Computed values

Mo(CO)6 adsorbed on a full inhibitor layer of butyl(dimethylamino)dimethylsilane (bound by SiMe2(nBu)(NMe2) → SiC8H20N* + ½ H2; 2.0 per nm²), less one molecule per cell, on bare W(110) (1.48 nm² cell) was studied in r2SCAN+rVV10 (remark: not checked against measurements; its electronic state is in doubt), where its molecular adsorption energy (negative if bound) equals -0.60 eV. I atom loss from gas-phase SnHI⁻ to give SnH⁻ was studied in ωB97M-V//ωB97X-D3(BJ) (remark: not checked against measurements), where its dissociation energy at 0 K equals 3.10 eV. Within B3LYP-D4/C-PCM, the fourth transition state in the aqueous oxidation of the Ge-H bond of GeF3-H by HO2⁻ (3 further explicit waters, etchant at 1 mol/L, multistep oxidation; at this point: 2 H transfers) is found to have a Ge-H distance (bond to the leaving group) of 1.545 Å and a magnitude of the imaginary frequency of 562 cm-1. The removal of one surface atom as ZnCl2(g) on OH-covered am-InGaZnO4 in a rearranged geometry, with 3.4 × 10¹⁴ OH/cm² replaced by Cl (1.16 nm² slab cell) was studied in rev-vdW-DF2//r2SCAN+rVV10 (remark: not checked against measurements; a rebuilt layer, which a real surface needn't reach; an upper bound; one patch of a glass that a learned potential made), where its removal energy (at the easiest site found, with any ligands taken from the surface) equals 3.49 eV.